{"formula": "(1 1 1) bcc In surface", "case": "t_film = 20.4 Å", "xc": "PBEsol", "work function φ [eV]": 3.95, "measured": "In (tetragonal, I4/mmm): work function 4.12 eV"}
{"formula": "hexagonal WSi2", "sg": "P6222", "case": "(0001) surface, 11.0 Å film", "xc": "revTPSS", "work function φ [eV]": 4.28, "measured": "WSi2 (I4/mmm): work function 4.62 eV"}
{"formula": "(0001) omega-Zr surface", "case": "t_film = 11.4 Å", "xc": "PBEsol", "work function φ [eV]": 3.43, "measured": "Zr (phase not stated): work function 4.12 eV (Richardson value, thermionic emission)"}
{"formula": "(0 1 0) PtPdMg2 surface", "sg": "#12", "case": "t_film = 6.0 Å", "xc": "PBE", "work function φ [eV]": 3.84}
{"formula": "(0 0 1) B1 InN surface", "case": "t_film = 11.6 Å", "xc": "PBE", "remark": "doubtful", "work function φ [eV]": 4.23}
{"formula": "(0 0 1) B1 NbC surface", "case": "t_film = 13.4 Å", "xc": "PBEsol", "work function φ [eV]": 3.84, "measured": "NbC (Fm-3m): work function 4.02 eV (298 K)"}
{"formula": "W", "case": "(111) film, about 7 Å thick", "xc": "PBEsol", "work function φ [eV]": 4.35}
{"formula": "tetragonal LaC2", "sg": "I4/mmm", "case": "(110) surface, 14.0 Å film", "xc": "PBE", "work function φ [eV]": 2.40}
{"formula": "(1 1 0) rock-salt ScS surface", "sg": "#225", "case": "t_film = 9.1 Å", "xc": "optB86b-vdW", "work function φ [eV]": 3.26}
{"formula": "(1 1 0) HfPdBi surface", "sg": "#107", "case": "t_film = 9.6 Å", "xc": "PBE", "work function φ [eV]": 3.95}
{"formula": "(1 1 0) B2 PdCu surface", "case": "t_film = 18.8 Å", "xc": "PBEsol", "work function φ [eV]": 5.17}
{"formula": "hcp Cu", "sg": "P63/mmc", "case": "(10-10) surface, 10.9 Å film", "xc": "PBEsol", "work function φ [eV]": 4.79, "measured": "Cu (Fm-3m): work function 4.5 eV (photoelectric)"}